DFT results

According to DFT-r2SCAN, monoclinic Al2VS4 [C2/m] has a calculated direct band gap of 1.82 eV.
According to DFT-HSE06, monoclinic NaTiO(PO4) [P21/c] has a calculated direct band gap of 4.96 eV and a calculated fundamental gap including spin–orbit effects of 4.92 eV.
According to r²SCAN+rVV10, monoclinic SrGeTe3 [P21/c] has a calculated direct band gap of 0.62 eV and a calculated fundamental gap including spin–orbit effects of 0.53 eV.
At the r²SCAN+rVV10 level, triclinic BiHg2I2 [P-1] shows a calculated direct band gap of 1.82 eV and a calculated fundamental gap including spin–orbit effects of 1.27 eV.
At the DFT-HSE06 level, orthorhombic ordered Ba0.5Ca1.5Ge [Pmc21] shows a calculated direct band gap of 0.71 eV and a calculated fundamental gap including spin–orbit effects of 0.70 eV.
At the GW (G0W0@r²SCAN) level, tetragonal Ba2SrBN3 [P4/mmm] shows a calculated direct band gap of 2.13 eV, a quasiparticle residue at the top of the valence band of 0.73, a CBM quasiparticle weight Z of 0.81, a calculated fundamental gap including spin–orbit effects of 1.96 eV and a calculated direct gap Eg,dir with spin-orbit coupling included of 2.10 eV.
According to DFT-HSE06, triclinic C31H32BrN3O3 [P1] has a calculated direct band gap of 3.92 eV and a calculated fundamental gap including spin–orbit effects of 3.92 eV.
According to DFT-HSE06, FeOCl-type zirconium nitride iodide has a calculated direct band gap of 2.19 eV, a calculated fundamental gap including spin–orbit effects of 2.02 eV and a calculated direct gap Eg,dir with spin-orbit coupling included of 2.02 eV.
At the r²SCAN+rVV10 level, orthorhombic KTlHgSnTe4 [I222] shows a calculated direct band gap of 1.09 eV and a calculated fundamental gap including spin–orbit effects of 0.79 eV.
According to DFT-HSE06, tetragonal Rb3MgF6 [I4/m] has a calculated direct band gap of 0.29 eV.
According to DFT-HSE06, KCu5V3O13 [P-1] has a calculated direct band gap of 3.27 eV.
At the DFT-HSE06 level, monoclinic K5CmO5 [C2/m] shows a calculated direct band gap of 1.57 eV and a calculated fundamental gap including spin–orbit effects of 1.62 eV.
According to DFT-HSE06, K3Ce2AcSe6 [C2/m] has a calculated direct band gap of 3.31 eV.
According to DFT-HSE06, Rb3Na2PbF9 [P-3m1] has a calculated direct band gap of 3.43 eV, a calculated fundamental gap including spin–orbit effects of 3.44 eV and a calculated direct gap Eg,dir with spin-orbit coupling included of 3.44 eV.
At the DFT-HSE06 level, orthorhombic AgPSe2 [P212121] shows a calculated direct band gap of 2.25 eV and a calculated fundamental gap including spin–orbit effects of 1.87 eV.
At the DFT-HSE06 level, monoclinic Sm2EuBeO5 [P21/c] (remark: 4f levels left out) shows a calculated direct band gap of 2.51 eV.